ordered In<sub>0.5</sub>Ga<sub>0.5</sub>AlO<sub>3</sub> in Cm, no. 8, (010) plane strained biaxially by -0.75% by PBEsol -> longest Al–X distance (X = first-shell neighbor) 2.038 angstrom, strain perpendicular to the (010) plane 0.472 %
Hf3TiCN3 in I4mm by MACE-MPA-0 (machine-learned potential) -> bulk modulus B<sub>0</sub> 287 GPa